DFT results

r²SCAN predicts that monoclinic zirconium molybdate in C2/c has a magnetic moment of 0.0 Bohr magnetons per atom. r²SCAN gives La16Ir16Si8S in P1 (treated as non-magnetic) a theoretical Eg of 0.0 eV. r²SCAN gives the (230) surface of Na2CdGeS4 in Pmn21 a surface formation energy of 0.3 J/m². r²SCAN gives a (110)-oriented Heusler CuAuZn2 surface in Fm-3m (remark: on (110), O next to Cu and Zn, H to Au, Cu and Zn) a DFT-r2SCAN energy of side-by-side H2O dissociation products of -0.37 eV. r²SCAN gives SrCrHO2 in P4/mmm a maximum atomic magnetic moment μ_max of 2.11 μ_B, a Js of 0.00 T and an energy gain of the FM state over the most stable alternative spin configuration of -186 meV per magnetic atom. RPBE gives a (107)-oriented FeCo6 surface in I4/mmm (slab: large) an Ead of O using RPBE of -0.33 eV. GGA-PBEsol gives a neutral O vacancy in KPbVO4 in Pnma a change in total cell magnetization due to one vacancy of 0.00 μ_B. r²SCAN predicts that SiB3 in Imma has a shear modulus of 139 GPa and an elastic modulus of 325 GPa. r²SCAN predicts that MgTi3 in Pm-3m has a calculated density of 3.82 g cm⁻³, an E_hull (compound itself excluded from the hull) of 168 meV per atom, an energy of cohesion of 3.77 eV/atom and a Fermi-level density of states of 0.82 per eV per atom. r²SCAN gives the (100) surface of Nb8Re in I4/mmm an E_vac − EF of 3.7 eV. r2SCAN+rVV10 gives a (211)-oriented MgNiIr surface in Imma a surface formation energy of 2.2 J/m². the study of a defect (r2SCAN, against HSE06's band edges) predicts that the Li interstitial in 3C-silicon carbide has an E_f(defect) at EF = (EV + EC)/2 for the most favorable chemical potentials of 0.92 eV and an interstitial formation energy at mid-gap (elemental reference) of 0.75 eV.